DFT results

[ωB97M-V//r²SCAN+rVV10] methyl-terminated amorphous SiO₂ with residual OH (2.8 Si-CH₃ and 1.4 OH per nm²), a model of SiOCH, bis(cyclopentadienyl)dihydridomolybdenum adsorbed, slab cell with a surface area of 1.45 nm² (remark: not checked against measurements; one patch of a glass that a learned potential made; the slab may have a lower form): molecular adsorption energy (negative if bound) = -0.96 eV
[r²SCAN+rVV10] bare tungsten(110), HfCl4 adsorbed on a full inhibitor layer of thiophene (bound by thiophene → C4H4S*; 2.7 per nm²), slab cell with a surface area of 1.48 nm² (remark: not checked against measurements): molecular adsorption energy (negative if bound) = -0.80 eV
[optB88-vdW//r²SCAN+rVV10] bare ruthenium(0001), (benzene)(1,3-cyclohexadiene)ruthenium adsorbed on a full inhibitor layer of butanethiol (bound by BuSH → C4H9S* + ½ H2; 5.7 per nm²), less one molecule per cell,, slab cell with a surface area of 1.57 nm² (remark: not checked against measurements): molecular adsorption energy (negative if bound) = -0.85 eV
[RPBE//r²SCAN+rVV10] clean (100)-oriented TiN surface, butanal adsorbed, slab cell with a surface area of 1.16 nm² (remark: not checked against measurements): molecular adsorption energy (negative if bound) = -0.15 eV
[HSE06-D3(BJ)//r²SCAN+rVV10] amorphous HfO₂ surface bearing 6.7 OH groups per nm², methoxo(methyl)bis(methylcyclopentadienyl)hafnium adsorbed on a full inhibitor layer of butylphosphonic acid (bound by BuPO3H2 + OH* → PC4H10O3* + H2O; 3.3 per nm²), slab cell with a surface area of 1.19 nm² (remark: not checked against measurements; one patch of a glass that a learned potential made): molecular adsorption energy (negative if bound) = -0.93 eV
[optB88-vdW//r²SCAN+rVV10] amorphous Al2O3 with 7.2 OH per nm², isopropoxodimethylaluminium adsorbed on a full inhibitor layer of (dimethylamino)trimethylsilane (bound by SiMe3(NMe2) + H* → SiC3H9* + C2H7N; 2.7 per nm²), less one molecule per cell,, 1.11 nm² cell (remark: not checked against measurements; one patch of a glass that a learned potential made; the slab has a lower form): molecular adsorption energy (negative if bound) = -2.53 eV
[ωB97M-V//r²SCAN+rVV10] NH₂/NH-terminated amorphous Si₃N₄ (4.3 NH₂/nm², 4.3 NH/nm²), isopropanol adsorbed, slab cell with a surface area of 1.16 nm² (remark: not checked against measurements; one patch of a glass that a learned potential made; the slab has a lower form): molecular adsorption energy (negative if bound) = -0.89 eV